Calculated properties

At the SevenNet-0+D3(BJ) (machine-learned potential) level, Ga2TaNbO8 (P2, #3) shows a Voigt–Reuss–Hill shear modulus of 73.57 GPa, a modulus of elasticity (Hill average) of 195.4 GPa, a Poisson's ratio (Voigt–Reuss–Hill average) of 0.328, a polycrystalline longitudinal sound velocity of 6.441 km/s, a speed of sound (shear waves, polycrystal) of 3.257 km/s and a Debye temperature Θ_D from the average sound velocity of 491.8 K.

At the DFT (PBEsol) level, CaMg6Y (P4/mmm) shows a ρ(300 K) of 18.2 micro-ohm cm.